Calculated properties

Within MACE-MPA-0+D3(BJ) (machine-learned potential), HfZrS3Se (space group P3m1) (ε_[0001] = -1%, uniaxial) (remark: without LO-TO splitting) is found to have a highest Γ-point phonon frequency of 324 cm^-1. Within vdW-DF-cx, Li2PbSn (space group P4/mmm) (-1.5% uniaxial strain along [110]) (remark: without LO-TO splitting) is found to have a highest Γ-point phonon frequency of 295 cm^-1. Within DFT (r2SCAN), titanium aluminide (space group P-6m2) (under an applied pressure of 12 GPa) (remark: without LO-TO splitting) is found to have a highest Γ-point phonon frequency of 399 cm^-1. Ag2CuSn (space group Pm) was studied in PET-MAD-S 1.6 (machine-learned potential) (remark: without LO-TO splitting), where its highest Γ-point phonon frequency equals 172 cm^-1.